{"formula": "NaIrO3", "sg": "Cmcm", "xc": "PBEsol", "calculated bandgap [eV]": 0.00}
{"formula": "YSc7Al24N32", "sg": "Cmm2", "xc": "r2SCANh", "E_form [eV/atom]": -1.56}
{"formula": "KErTe2", "sg": "R-3m", "xc": "r2SCAN+rVV10", "shear modulus G [GPa]": 21, "Young modulus [GPa]": 53}
{"formula": "Bi7Ga16PS32", "sg": "I4", "xc": "r2SCANh", "E_form [eV/atom]": -0.70}
{"formula": "klockmannite copper monoselenide (21-30) surface", "sg": "P63/mmc", "xc": "r²SCAN", "vacuum work function [eV]": 5.24}
{"formula": "ordered MgTe0.25Se0.75 (01-12) surface", "sg": "R-3m", "xc": "r²SCAN", "surface energy per unit area [J/m^2]": 0.49}
{"formula": "IrPd2Be3", "sg": "P4/mmm", "xc": "r²SCAN", "net magnetization [μ_B/atom]": 0.00}
{"formula": "hcp Hf", "sg": "P63/mmc", "case": "(20-21) surface", "xc": "r²SCAN", "vacuum work function [eV]": 3.84, "experimental value": "Hf (P63/mmc): work function 3.53 eV (thermal work function, thermionic)"}
{"formula": "LaRh2Sn", "sg": "P63/mmc", "xc": "r²SCAN", "contribution of {0001} to the surface area of the equilibrium crystal shape (ECS) [%]": 3.2}
{"formula": "Rb2CdSiSe4", "sg": "I-42m", "xc": "r²SCAN", "shear modulus G [GPa]": 12, "Young modulus [GPa]": 31}
{"formula": "Y3ReC3", "sg": "Cmcm", "xc": "r²SCAN", "E_form [eV/atom]": -0.53}
{"formula": "Cd2AuAlS4", "sg": "Fmm2", "xc": "DD-RSH-CAM with spin-orbit coupling", "calculated bandgap [eV]": 2.90}
{"formula": "Cs4ZrTe4", "sg": "P-1", "xc": "r2SCAN+rVV10", "mass density [g cm⁻³]": 4.38, "E_hull (compound itself excluded from the hull) [meV per atom]": -19, "energy of cohesion [eV/atom]": 3.41}
{"formula": "LiMn4O8", "sg": "P212121", "xc": "r2SCAN+U", "largest site-resolved magnetic moment [μB]": 3.36, "net magnetization [T]": 0.00, "E(lowest non-FM order) − E(FM) [meV per magnetic atom]": -5}
{"formula": "ilmenite-type cadmium metastannate", "xc": "r²SCAN", "remark": "no self-trapped carrier was found", "electron self-trapping energy [eV]": 0.00, "self-trapping energy E_ST of an electron polaron on a metal or metalloid atom [eV]": 0.00}
{"formula": "SrAu10Zn2", "sg": "Fmmm", "xc": "r²SCAN", "shear modulus G [GPa]": 17, "Young modulus [GPa]": 49}
{"formula": "Zr13Zn2", "sg": "P-1", "xc": "r²SCAN", "E_form [eV/atom]": -0.04}
{"formula": "CuGaTeSe", "sg": "I212121", "case": "Pd(Cu)", "xc": "r2SCAN+rVV10, against HSE06's band edges", "deepest defect transition level, from the nearer of the VBM and CBM [eV]": 0.51}
{"formula": "Li3Ga(BO3)2", "sg": "P-1", "xc": "a learned potential, on slabs that it relaxed and DFT didn't", "mean surface energy γ of the equilibrium morphology (slabs relaxed by ML force field, not by DFT) [J/m^2]": 0.58, "fractional contribution of the dominant facet family to the Wulff surface area, using MLFF-relaxed rather than DFT-relaxed slabs [%]": 54, "equilibrium morphology flatness from MLFF-optimised slabs without DFT re-optimisation": 1.91, "equilibrium crystal shape (ECS) elongation from MLFF-relaxed slabs without DFT relaxation": 1.71, "sphericity of the equilibrium crystal shape from slabs relaxed with a machine-learning potential rather than DFT": 0.74}
{"formula": "ordered Ga0.5Al1.5O3", "sg": "R-3", "xc": "r²SCAN", "mass density [g cm⁻³]": 4.66, "E_hull (compound itself excluded from the hull) [meV per atom]": 13, "energy of cohesion [eV/atom]": 6.06}
{"formula": "perovskite barium zirconium trisulfide (010) surface", "xc": "r2SCAN+rVV10", "remark": "may be polar", "surface energy per unit area [J/m^2]": 0.75}
{"formula": "Y3SiS2", "sg": "Immm", "xc": "r2SCAN+rVV10", "net magnetization [μ_B/atom]": 0.00}
{"formula": "Pr12Ni6Sb", "sg": "Im-3", "xc": "r2SCAN+rVV10", "E_form [eV/atom]": -0.30}
{"formula": "AgCuCdSiTeSe3", "sg": "P1", "xc": "r2SCAN+rVV10", "E_form [eV/atom]": -0.36}